{"compound": "Zn2SiO4", "space_group": "Cmc21", "measured": "Zn2SiO4 (willemite, R-3): formation enthalpy -1645 kJ/mol (298 K)", "method": "DFT (r2SCAN)", "formation energy [eV per atom]": -2.02}
{"compound": "SnGe5Pb2", "space_group": "Cmm2, No. 35", "method": "hybrid DFT (HSE06)", "formation energy [eV per atom]": 0.19}
{"compound": "Cu2SiTeS2", "space_group": "Cc, No. 9", "method": "DFT-PBEsol", "formation energy [eV per atom]": -0.28}
{"compound": "Hf4PtAg", "space_group": "P4/mmm", "method": "MACE-MPA-0 (machine-learned potential)", "formation energy [eV per atom]": -0.44}
{"compound": "Na5PS", "space_group": "P4/mmm, No. 123", "method": "BEEF-vdW", "formation energy [eV per atom]": -0.65}
{"compound": "K3MgZnBiO6", "space_group": "C2", "method": "DFT (LDA)", "remark": "doubtful: it includes the strain energy of another functional's geometry", "formation energy [eV per atom]": -1.70}
{"compound": "AlCd2LiS4", "space_group": "I-42m, No. 121", "method": "hybrid DFT (HSE06)", "formation energy [eV per atom]": -1.07}
{"compound": "PtNi2Co6Ti3", "space_group": "C2/m, No. 12", "method": "MACE-MPA-0 (machine-learned potential)", "formation energy [eV per atom]": -0.40}
{"compound": "Cd3MgSTe3", "space_group": "Pm, No. 6", "method": "PET-MAD-S 1.6+D3(BJ) (machine-learned potential)", "formation energy [eV per atom]": -0.74}
{"compound": "Lu2Si2S7", "space_group": "C2/m, No. 12", "method": "DFT (r2SCAN)", "formation energy [eV per atom]": -1.33}
{"compound": "LuSbTe", "space_group": "I4/mmm, No. 139", "method": "mBEEF", "formation energy [eV per atom]": -1.00}
{"compound": "HfYN2", "space_group": "R-3m, No. 166", "method": "DFT-PBEsol", "formation energy [eV per atom]": -1.93}
{"compound": "Ti2TaNb3", "space_group": "Cmmm", "method": "DFT-PBEsol", "formation energy [eV per atom]": 0.05}
{"compound": "Mg3CdSTe3", "space_group": "R3m, No. 160", "method": "MS0", "formation energy [eV per atom]": -0.95}
{"compound": "W2SrBaO8", "space_group": "I-4, No. 82", "method": "r²SCAN+rVV10", "formation energy [eV per atom]": -2.90}
{"compound": "GaNiPt", "space_group": "P6_3/mmc, No. 194", "method": "rev-vdW-DF2", "remark": "doubtful: it includes the strain energy of another functional's geometry", "formation energy [eV per atom]": -0.46}
{"compound": "Mo5Ge2Si3", "space_group": "P4/mmm, No. 123", "method": "PET-OMAD-S (machine-learned potential)", "formation energy [eV per atom]": -0.12}
{"compound": "In5As2P3", "space_group": "R3m, No. 160", "method": "PET-MAD-S 1.6 (machine-learned potential)", "formation energy [eV per atom]": -0.37}
{"compound": "BiNi4Mn4Sb3", "space_group": "P-43m, No. 215", "method": "hybrid DFT (HSE06)", "formation energy [eV per atom]": -0.39}
{"compound": "Al8As3N5", "space_group": "I-4m2, No. 119", "method": "hybrid DFT (HSE06)", "remark": "doubtful: it includes the strain energy of another functional's geometry", "formation energy [eV per atom]": -0.71}
{"compound": "Co2AlSi2", "space_group": "P-3m1", "method": "PET-OMat-S (machine-learned potential)", "formation energy [eV per atom]": -0.53}
{"compound": "zinc-blende strontium monoxide", "measured": "SrO (Fm-3m): formation enthalpy -589.1 kJ/mol (298 K)", "method": "hybrid DFT (HSE06)", "remark": "doubtful: it includes the strain energy of another functional's geometry", "formation energy [eV per atom]": -2.63}
{"compound": "Pb3CaF8", "space_group": "Pm-3m, No. 221", "method": "DFT (r2SCAN)", "formation energy [eV per atom]": -2.97}
{"compound": "Pt4ZnGe2", "space_group": "P4/mmm", "method": "DFT-PBEsol", "formation energy [eV per atom]": -0.35}
{"compound": "ZnAg2SiS3Se", "space_group": "Cm, No. 8", "method": "DFT (r2SCAN)", "formation energy [eV per atom]": -0.56}
{"compound": "MgGe5", "space_group": "P-62m, No. 189", "method": "DFT (r2SCAN)", "formation energy [eV per atom]": 0.37}
{"compound": "Ti2N2S", "space_group": "I4/mmm", "method": "r²SCAN+SOC", "formation energy [eV per atom]": -1.55}
{"compound": "SnNi6Ta", "space_group": "P4/mmm, No. 123", "method": "DFT-PBEsol", "formation energy [eV per atom]": -0.31}
{"compound": "Zr2SiPTe2", "space_group": "P-4m2, No. 115", "method": "DFT (LDA)", "remark": "doubtful: it includes the strain energy of another functional's geometry", "formation energy [eV per atom]": -0.98}
{"compound": "AlGaAs2", "space_group": "C2/m, No. 12", "method": "optB88-vdW", "remark": "doubtful: it includes the strain energy of another functional's geometry", "formation energy [eV per atom]": -0.26}
{"compound": "MoZrN2", "space_group": "Amm2, No. 38", "method": "r²SCAN+D3(BJ)+SOC", "formation energy [eV per atom]": -1.16}
{"compound": "NbTi7C4", "space_group": "R3m, No. 160", "method": "hybrid DFT (HSE06)", "formation energy [eV per atom]": -0.78}